AcSBr [P4/nmm, No. 129] (+2.4% uniaxial strain along [001]) was studied in PBEsol, where its energy relative to the unstrained cell equals 4.051 meV/atom and its uniaxial stress, positive in tension equals 1.750 GPa. MgSn<sub>2</sub>O<sub>5</sub> [Cmcm, No. 63] was studied in PBEsol (remark: without LO-TO splitting), where its top optical phonon equals 729 cm-1. Sr<sub>2</sub>InO<sub>4</sub> [I4/mmm, No. 139] was studied in SevenNet-0 (machine-learned potential), where its volume equals 16 Å³/atom. Within PBE0, Au2ZnSiTe4 [I-42m] is found to have a computed smallest direct gap of 0.897 eV. NaK<sub>2</sub>I<sub>3</sub> [I4/mmm, No. 139] was studied in PBEsol, where its elastic constant C13 equals 4.39 GPa, its elastic constant C33 equals 31.64 GPa, its elastic constant C44 equals 4.15 GPa, its Poisson's ratio (Hill average) equals 0.282, its longitudinal speed of sound in a polycrystal equals 2.575 km/s and its transverse speed of sound in a polycrystal equals 1.418 km/s. Within PBEsol, ReAlPb [I4mm, No. 107] is found to have a shear modulus (Hill average) of 95.75 GPa, a Young's modulus (Hill average) of 233.9 GPa, an elastic constant C11 of 270.3 GPa, an elastic constant C12 of 107.5 GPa, an elastic constant C13 of 86.87 GPa and an elastic constant C33 of 184.0 GPa. Within HSE06, SrHgSn [P6<sub>3</sub>mc, No. 186] (remark: without LO-TO splitting) is found to have a top optical phonon of 139 cm-1. MgMn<sub>2</sub>NAs [Cmcm, No. 63] was studied in PBEsol, where its density equals 6.208 g/cm³, its mean distance to the nearest neighbour equals 1.970 Å, its lattice constant a equals 3.066 Å, its lattice constant b equals 11.33 Å, its lattice constant c equals 6.872 Å and its mean distance from the Mg site to its 4 nearest neighbours equals 2.315 Å. Within BLYP, Lu [P6<sub>3</sub>/mmc, No. 194] (+3% biaxial strain in the (11-20) plane) is found to have a lowest optical phonon at the zone centre (negative if imaginary) of 62.35 cm⁻¹. Within RPA@r²SCAN, NaHSe [P2<sub>1</sub>/m, No. 11] is found to have an energy of formation of -0.7 eV/atom. In experiments on NaHSe (II, R-3m), the formation enthalpy is -27.8 kcal/mol, or -0.402 eV/atom. Within r2SCAN, Y2HfNiCu2Al3 [Amm2] is found to have a density of 6.469 g/cm³, a mean distance to the nearest neighbour of 2.631 Å, a lattice constant a of 3.960 Å, a lattice constant b of 11.88 Å, a lattice constant c of 6.797 Å and a mean distance from the Hf site to its 11 nearest neighbours of 2.941 Å. Within Stillinger-Weber (force field), Zn<sub>3</sub>S<sub>2</sub>Te [I-4m2, No. 119] (+3.6% biaxial strain in the (001) plane, other dimensions held) is found to have an energy relative to the unstrained cell of 36.63 meV/atom and a mean in-plane stress, positive in tension of 6.438 GPa. Within SCAN+rVV10, ZrNbAl<sub>3</sub>Ga [R3m, No. 160] is found to have an energy of formation of -0.5 eV/atom. ZrTi<sub>3</sub>N<sub>2</sub> [Imma, No. 74] was studied in PBEsol, where its energy of formation equals -1.4 eV/atom. Within SOGGA, Ag<sub>2</sub>RbPS<sub>4</sub> [I-42m, No. 121] is found to have a bulk modulus of 47 GPa. Within LAK, Pt<sub>7</sub>Cu [Fm-3m, No. 225] (remark: doubtful: it includes the strain energy of another functional's geometry) is found to have an energy of formation of -0.1 eV/atom. In<sub>4</sub>PAs<sub>2</sub>Sb [Pmm2, No. 25] was studied in PET-MAD-S 1.6 (machine-learned potential) (remark: without LO-TO splitting), where its top optical phonon equals 301 cm-1. Within HSE06+D3(BJ), IF [Cmcm, No. 63] is found to have a volume of 29 Å³/atom. Ba<sub>8</sub>Ni<sub>3</sub>Pt [R-3m, No. 166] was studied in HSE06, where its computed band gap equals 0.0 eV. PbSi7C8 [R3m] was studied in LC-ωPBE+SOC, where its computed band gap equals 5.4 eV. Within MS-PBEl, TaTiPd2Cu2Al2 [P-4m2] is found to have an energy of formation of -0.5 eV/atom. Within WC, CuSc<sub>2</sub>O [R3m, No. 160] is found to have a density of states within about 0.2 eV of the Fermi level of 0.766 states/eV per atom and a mean Fermi velocity of 2.272 10⁵ m/s. SrMgMnPt<sub>2</sub> [I-4m2, No. 119] was studied in PBEsol (remark: not the ground state), where its energy of formation equals -0.5 eV/atom. CsTlCu<sub>2</sub>Br<sub>3</sub>Cl [P1, No. 1] (+2.4% biaxial strain in the (001) plane) was studied in DD-RSH-CAM+SOC, where its computed band gap equals 5.2 eV.